First-principles data

1. WMoSe3Te [Pmm2], neutral W vacancy (next to 4 Se and 2 Te), 24-atom cell: rVV10 theoretical HOMO-LUMO energy gap ΔE_HL 0.000 eV
2. In8P2As3Sb3 [Cm], point defect Pb_In (site 1 of 8), 1 out of 24: SG4 theoretical HOMO-LUMO energy gap ΔE_HL 0.000 eV
3. AgNCO [P21/m], As substituting for C, 1 in 8: PBE0-1/3 theoretical HOMO-LUMO energy gap ΔE_HL 2.908 eV, net spin magnetization integrated over the cell 1 μ_B, maximum local spin moment 0.439 μ_B
4. magnesium cadmium mercury telluride (MgCdHgTe3) [P-4m2], point defect Hg_i^0, supercell size: 24 atoms: r2SCAN theoretical HOMO-LUMO energy gap ΔE_HL 0.000 eV
5. Hg5BiTe6 [P1], close pair: SCAN+rVV10 theoretical HOMO-LUMO energy gap ΔE_HL 0.000 eV
6. AgC4NH3I [P-1], point defect Ga_C (site 3 of 4), 1 out of 16: DSH theoretical HOMO-LUMO energy gap ΔE_HL 2.612 eV, net spin magnetization integrated over the cell 1 μ_B, maximum local spin moment 0.273 μ_B
7. Sc2K2As2O [I4/mmm], point defect As_i^0, supercell size: 35 atoms: N12 theoretical HOMO-LUMO energy gap ΔE_HL 0.000 eV
8. In7AlSb8 [Amm2], neutral Al-on-Sb antisite (site 4 of 4), 32-atom cell: PBEsol theoretical HOMO-LUMO energy gap ΔE_HL 0.000 eV
9. Ti4AlN3 [P63/mmc], Sb substituting for Al, 25% Sb: HSE06 theoretical HOMO-LUMO energy gap ΔE_HL 0.000 eV
10. platinum monosulfide [P42/mmc]: GFN1-xTB (tight binding) (remark: doubtful: it relaxed to a cell whose proportions differ from the given one's by over 8%) theoretical HOMO-LUMO energy gap ΔE_HL 0.000 eV
11. Zn7S6Te [P1], point defect P_S (site 5 of 6), 1 out of 12: TASK theoretical HOMO-LUMO energy gap ΔE_HL 0.000 eV
12. zinc telluride, point defect Ti_Zn, 1 out of 16: GW (G₀W₀@r²SCAN) theoretical HOMO-LUMO energy gap ΔE_HL 0.921 eV